Simulation summary

Task: estimate the DFT (PBEsol) result for ordered Sn0.5Si0.5C (space group Pmm2, No. 25).
Answer: formation enthalpy 0.70 eV atom⁻¹